Calculated properties

orthorhombic Pt2Pd3Ni3 (space group Pmmm, No. 47) | HSE06 | net magnetic moment μ 0.63 μ_B/atom
orthorhombic Nb2Pd3Pt3 (space group Pmmm, No. 47) | AM05 | N(E) within ~0.2 eV of EF 0.474 states/eV per atom
trigonal Zn3STe2 (space group P3m1, No. 156), +0.5% strain applied along the [1-100] axis | GLLB-SC | CBM effective mass 0.15 mₑ
tetragonal PTO | r2SCAN (remark: doubtful) | CBM effective mass 0.99 mₑ